Computed values

r2SCAN+rVV10 gives the reaction Si2H6(g) → SiH3* + SiH3* (dissociative adsorption) at two atoms of one trimer (bare As and bare As) on clean GaAs(111)B-2×2 (1.66 nm² cell) a distance between Si and As at the transition state, the shorter of two bonds the reaction forms of 2.41 Å, a distance between Si and As at the transition state, the longer of two bonds the reaction forms of 2.82 Å, a d(Si–Si) at the TS (bond cleaved) of 2.95 Å and a lower limit of the transition-state imaginary frequency of 134 cm-1.